Na4Cu2Ti2S7Cl in P3m1, far pair; r2SCAN (remark: doubtful); density of states within about 0.4 eV of the Fermi level 0.311 states/eV per atom
La2CuAl7 in P4mm, Ba substituting for La (next to 16 Al), 25% Ba; r2SCAN; density of states within about 0.4 eV of the Fermi level 0.297 states/eV per atom
orthorhombic Sc$_3$Ta$_3$Al$_2$N$_2$ in Amm2, orthorhombic, $\mathrm{Ga_{Al}}$ (11-fold site), sublattice concentration 1/6; PBEsol; density of states within about 0.4 eV of the Fermi level 0.539 states/eV per atom
cubic Ti$_3$AlC in Pm$\bar{3}$m, cubic, $\mathrm{La_{Ti}}$, sublattice concentration 1/24; r2SCAN; density of states within about 0.4 eV of the Fermi level 0.614 states/eV per atom
Ti2AlN in P63/mmc, Sn substituting for Ti, 1 in 16; r2SCAN; density of states within about 0.4 eV of the Fermi level 0.415 states/eV per atom
L10 PdAu; PBE (remark: doubtful); density of states within about 0.4 eV of the Fermi level 0.731 states/eV per atom
hexagonal Ta$_2$NbN$_3$ in P$\bar{6}$m2, hexagonal; vdW-DF-cx; density of states within about 0.4 eV of the Fermi level 0.083 states/eV per atom
rhombohedral AgAl$_6$ in R$\bar{3}$, rhombohedral; PBE; density of states within about 0.4 eV of the Fermi level 0.377 states/eV per atom
tetragonal LaFeSi in P4/nmm, tetragonal, $\mathrm{V_{Si}}^{×}$, 24-atom supercell; r2SCAN; density of states within about 0.4 eV of the Fermi level 0.929 states/eV per atom
YScCo4B4 in P4/mmm, La_Y, 1 in 4; r2SCAN+SOC; density of states within about 0.4 eV of the Fermi level 0.404 states/eV per atom
Heusler TiFe$_2$Sn in Fm$\bar{3}$m, cubic, $\mathrm{Co_{Fe}}$, Co doping level: 25%; rSCAN; density of states within about 0.4 eV of the Fermi level 0.794 states/eV per atom; net spin moment of the cell 4.519 μB; largest spin moment on one atom 2.063 μB
tetragonal RuPd$_2$NiGe$_2$ in P$\bar{4}$m2, tetragonal, $\mathrm{Fe_{Ru}}$, sublattice concentration 1/4; PBE; density of states within about 0.4 eV of the Fermi level 0.671 states/eV per atom; spin polarisation near the Fermi level -20.56 %; net spin moment of the cell 2.932 μB; largest spin moment on one atom 2.230 μB
LaSbRu2O6 in R3, N substituting for O (next to 2 Ru), 16.7% N; LAK (remark: doubtful: the average over energy may be far from the value at the Fermi level itself, and can even change the other way); density of states within about 0.4 eV of the Fermi level 0.384 states/eV per atom
hexagonal TaWS$_4$ in P$\bar{6}$m2, hexagonal; PBE+D3(BJ); density of states within about 0.4 eV of the Fermi level 0.326 states/eV per atom; shear modulus (Hill average) 39.25 GPa; Young's modulus (Hill average) 97.48 GPa; elastic constant C11 223.2 GPa; elastic constant C12 61.02 GPa; elastic constant C13 8.64 GPa
cubic Ga$_4$Sb$_3$P in P$\bar{4}$3m, cubic, $\mathrm{Te_{Sb}}$, Te doping level: 8.33%; PBEsol (remark: doubtful); density of states within about 0.4 eV of the Fermi level 0.129 states/eV per atom
WIr3O8 in Cmmm, neutral O vacancy (site 1 of 3), 24-atom cell; PBE; density of states within about 0.4 eV of the Fermi level 0.460 states/eV per atom
orthorhombic LaPd$_2$Ge$_2$ in Fmmm, orthorhombic, with +1.6% equibiaxial strain parallel to (110) in the ordered crystal's frame; RPBE; density of states within about 0.4 eV of the Fermi level 0.608 states/eV per atom
monoclinic CoNi$_2$B$_3$ in C2/m, monoclinic; r2SCAN; density of states within about 0.4 eV of the Fermi level 0.352 states/eV per atom
GeSi3 in R-3m; PBEsol; density of states within about 0.4 eV of the Fermi level 0.471 states/eV per atom
B2 YRh in Pm$\bar{3}$m, cubic; PBEsol; density of states within about 0.4 eV of the Fermi level 0.443 states/eV per atom
orthorhombic Ta$_2$W$_3$Ge$_2$Si$_8$ in Fmm2, orthorhombic; LDA; density of states within about 0.4 eV of the Fermi level 0.258 states/eV per atom
tetragonal Ti$_2$CN in P4/mmm, tetragonal; PBEsol; density of states within about 0.4 eV of the Fermi level 0.293 states/eV per atom
monoclinic Ti$_3$TaSi$_8$ in Cm, monoclinic; PBE; density of states within about 0.4 eV of the Fermi level 0.335 states/eV per atom
Pb in Fm-3m; PBEsol (remark: doubtful); density of states within about 0.4 eV of the Fermi level 0.479 states/eV per atom